{"compound": "S3 Se1 Zn4", "space_group": "#215", "system": "H atom occupying a Se lattice site, chemically ordered alloy", "method": "DD-RSH-CAM", "shortest H–Zn bond length, q = +1 [Å]": 1.81, "hydrogen displacement from the lattice site in the +1 charge state [Å]": 0.62, "shortest H–Zn bond length, q = -1 [Å]": 1.69, "hydrogen displacement from the lattice site in the -1 charge state [Å]": 1.21}